Compound & Symmetry & Method & Energy gain from the polar distortion [meV per atom] & Polarisation reversal barrier [meV per atom] \\
\hline
Sr3Sc4O9 & R3 & r2SCAN, an upper bound & 4.4 & 4.4 \\